First-principles data

r²SCAN+rVV10 predicts that C₂₈H₂₀Fe₂N₄O₂₀Sr in P1̄, no. 2 has an antiferromagnetic-to-paramagnetic transition temperature of 1.1 K, a T_MF of 3.1 K, a Curie–Weiss θ of -3.3 K, a spin wave (SW) bandwidth W_SW of 0.33 meV, a largest spin-wave velocity of 0.31 km/s and a minimum spin-wave velocity of 0.02 km/s.

r2SCAN meta-GGA gives Y₃ReB₇ in Cmcm, no. 63 a V_zz at the Re nucleus of -8.44 ×10²¹ V/m², an asymmetry parameter η of the Re EFG tensor of 0.17, a magnitude of e²qQ/h at the Re site of 396 MHz and a highest NQR transition frequency for Re of 118 MHz.

r2SCAN meta-GGA predicts that Hf6FeTe2 in P-62m has a distance between the nearest hafnium and iron atoms of 2.57 Å and a distance between the nearest hafnium and tellurium atoms of 2.95 Å.

HSE06 hybrid DFT gives Rb₃Cr₂PuSe₆ in C2/m, no. 12 a theoretical smallest valence-to-conduction band separation at the same k-point of 1.81 eV.